Calculations on Heusler Cu2ZrAl ((001) top surface, current in that plane and perpendicular to [110], single crystal with fully diffuse surfaces) with r2SCAN + a Boltzmann size-effect model (remark: not checked against measurements; its bulk resistivity comes from a calculation that missed its lab check) yield an electrical resistivity at T = 295 K for a square cross-section interconnect line with 5 nm width of 43.2 μΩ·cm, an electrical resistivity at T = 295 K for a square cross-section interconnect line with 10 nm width of 29.2 μΩ·cm and an electrical resistivity at T = 295 K for a square cross-section interconnect line with 20 nm width of 22.5 μΩ·cm.
With HSE06 on r2SCAN geometries, we obtain for an H atom (of a hydroxyl; nearest O at 0.998 and 1.59 Å; its O has Zn at 2.07 Å (which has 4 O), In at 2.22 Å (5 O)) at interstitial H (charge +1; as a hydroxyl; nearest metals Zn at 2.5 Å, In at 2.6 Å, Ga at 2.7 Å, In at 2.8 Å and Zn at 2.9 Å) in amorphous 1:1:4 indium-gallium-zinc oxide (remark: such values missed their lab check, which had only other elements; a learned potential made the glass) a ²H quadrupolar coupling constant (C_Q) of 0.193 MHz and a quadrupole asymmetry parameter η of 0.09.
With PBEsol at r2SCAN's lattice, we obtain for an interstitial hydrogen atom (H_i) in InP (charge +1, C3v symmetry) (remark: further local modes may be missing) a bond length r(H–P) at the defect centre (64-site cell, one-point Brillouin-zone sampling) of 1.439 Å.
With HSE06 on r2SCAN geometries, we obtain for an O atom (bonded to 3 Ga; 3.50 Å from the defect) at interstitial H (charge -1; as a hydroxyl; nearest metals In at 2.6 Å, In at 2.8 Å, Ga at 2.9 Å, Ga at 3.0 Å and Ga at 3.4 Å) in non-crystalline In-Ga oxide of metal composition In:Ga = 1:2 (remark: such values missed their lab check; a learned potential made the glass; metals trap two of the electrons, and in HSE06 such forms are almost never as stable as charge +1) a ¹⁷O quadrupole coupling constant (C_Q) of 6.30 MHz.
With r2SCAN-D4//ωB97X-D3(BJ), we obtain for the gas-phase ion-pair formation e⁻ + VCp → V⁺ + Cp⁻ + e⁻ (remark: not checked against measurements) a 0 K thermochemical threshold energy of 8.70 eV.
Calculations on an isolated pair of neutral Cl and Pd atoms (lowest electronic state found, positive if the Pd end is positive) with scalar-relativistic r2SCAN yield an electric dipole moment μ(r = 2 Å) of 3.71 D.
With harmonic transition-state theory on rev-vdW-DF2, we obtain for the reaction Ir(acac)2* + H* → Ir(acac)* + Hacac* on Si-terminated IrSi(011) (axes b < a < c) (Hacac: acetylacetone (enol), acac: acetylacetonate) (remark: this method missed its lab check on barriers; a much lower path may exist; only an estimate, as no saddle converged) a log10 of the forward reaction rate per site in s⁻¹ at unit coverages and 200 °C of -7.5, a log10 of the forward reaction rate per site in s⁻¹ at unit coverages and 300 °C of -4.2, a log10 of the forward reaction rate per site in s⁻¹ at unit coverages and 400 °C of -1.8 and a log10 of the reverse rate coefficient in s⁻¹ per surface site at 300 °C, for unit coverages of the reacting species of -2.2.
Calculations on CHF3 adsorption on OH- and H-covered Si(100)-2×1, one OH and one H per dimer, all OH on the same side of the row (coverage 0.85 per nm², intact) with ωB97M-V//r2SCAN+rVV10 (remark: not checked against measurements) yield an energy of adsorption, negative when adsorption is favorable of -0.33 eV.
Calculations on surface-hydroxylated m-HfO2(001) having 7.6 bridging hydroxyls (OH) per nm² and then taking up 5.7 HF/nm² (1.05 nm² cell) with r2SCAN+rVV10 (remark: a rebuilt layer, which a real surface needn't reach; from a provisional projection) yield an average O-Hf back-bond ICOHP before surface modification (bonds that stay intact, surface O that receives 1 added H) of -6.17 eV and a mean ICOHP per intact O–Hf back bond in the modified surface, surface O carrying 1 added H of -4.09 eV.
With rev-vdW-DF2, we obtain for the reaction WOF4(g) + 5/3 Si3H8(g) → WSi2(s) + 2 SiF2(g) + SiO(g) + 20/3 H2(g) (remark: this method missed its lab check, putting depositions too far uphill) a ΔEel for the reaction of -0.42 eV, a free energy of reaction, ΔGr, at 200 °C and a partial pressure of 1 bar for each gas of -4.63 eV, a free energy of reaction, ΔGr, at 300 °C and a partial pressure of 1 bar for each gas of -5.42 eV and a free energy of reaction, ΔGr, at 400 °C and a partial pressure of 1 bar for each gas of -6.21 eV.
With r2SCAN+rVV10, we obtain for the removal of one surface atom as MoCl4(g) on Mo(100) + 15.2 Cl/nm² (adsorbed on the bare surface) (0.79 nm² cell) (remark: not checked against measurements; a rebuilt layer, which a real surface needn't reach; an upper bound; r2SCAN+rVV10's magnetism here may be an artefact) an E_rem, lowest value among the sites found, any ligands sourced from the surface of 0.60 eV.
Calculations on the V_Al–P complex in IrAl (Pm-3m, No. 221) with r2SCAN (remark: not checked against measurements; the real crystal is probably full of vacancies, unlike this ideal one; the small cell strains the interstitial, raising its energy) yield a base-10 logarithm of the number of vacancies per host atom needed to bind half of the phosphorus atoms at 100 °C of -60.6, a base-10 logarithm of the number of vacancies per host atom needed to bind half of the phosphorus atoms at 400 °C of -33.8 and a base-10 logarithm of the number of vacancies per host atom needed to bind half of the phosphorus atoms at 800 °C of -21.4.